Computed values

PET-OMat-S (machine-learned potential) run on Ta3In2Se6 (space group R32), (10-11) surface, 15.1 Å film finished: surface energy = 0.68 J/m2
r²SCAN run on trigonal Ru-Pt-Ni compound Ru₃Pt₂Ni (space group P3m1, trigonal), (112̄0) slab, 5.4 Å film finished: surface energy = 2.70 J/m2
HSE06 run on monoclinic Fe-Ir compound FeIr₂ (space group C2/m, monoclinic), (100) slab, 9.3 Å film (remark: not the ground state; doubtful: it includes the strain energy of another functional's geometry) finished: surface energy = 2.72 J/m2
HSEsol run on Sc4AsTe3 (space group I4/mmm), (100) surface, 11.4 Å film (remark: doubtful: it includes the strain energy of another functional's geometry) finished: surface energy = 0.48 J/m2
r²SCAN run on tetragonal V-Ru compound V₇Ru (space group I4/mmm, tetragonal), (100) slab, 10.5 Å film finished: surface energy = 2.83 J/m2
WC run on tetragonal Cu-In compound CuIn₅ (space group I4/mcm, tetragonal), (100) slab, 10.4 Å film (remark: doubtful: it includes the strain energy of another functional's geometry) finished: surface energy = 0.66 J/m2
MACE-MPA-0 (machine-learned potential) run on orthorhombic Ir-Co-Ga compound Ir₆CoGa₅ (space group Immm, orthorhombic), (001) slab, 6.4 Å film finished: surface energy = 1.38 J/m2
r²SCAN run on tetragonal Hf-Ru-Pd-Bi compound Hf₂RuPdBi₂ (space group I4̄2d, tetragonal), (010) slab, 4.5 Å film (remark: doubtful: it includes the strain energy of another functional's geometry) finished: surface energy = 1.26 J/m2
r²SCAN run on rhombohedral Ta-W compound TaW₆ (space group R3̄, rhombohedral), (101̄0) slab, 3.4 Å film finished: surface energy = 3.59 J/m2
r²SCAN run on Ag5Al6 (space group C2/m), (100) surface, 9.3 Å film finished: surface energy = 0.90 J/m2
r²SCAN run on tetragonal Y-Sc-In compound Y₃ScIn₄ (space group P4/mmm, tetragonal), (110) slab, 7.7 Å film finished: surface energy = 0.96 J/m2
optB88-vdW run on orthorhombic WTi₅Ge₂Si₂ (space group Cmmm, orthorhombic), (010) slab, 4.4 Å film (remark: doubtful: it includes the strain energy of another functional's geometry) finished: surface energy = 1.33 J/m2